Computed values

Q: What does r²SCAN+rVV10 give for MoS₂, 6 layers, stacking AbA BcB AbA BcB CaC AbA (anion positions in capital letters, lowest atomic plane first) (remark: not checked against measurements)?
A: The proportion of the valence-band-edge state localised in layer 6 from the bottom is 14 %, the K-valley conduction band edge E_c relative to the vacuum level on the upper side is -4.555 eV, the fraction of the CBM state localized on layer 1 from the bottom is 0.00 %, the fraction of the CBM state localized on layer 2 from the bottom is 0.00 %, the fraction of the CBM state localized on layer 3 from the bottom is 100 % and the fraction of the CBM state localized on layer 4 from the bottom is 0.00 %.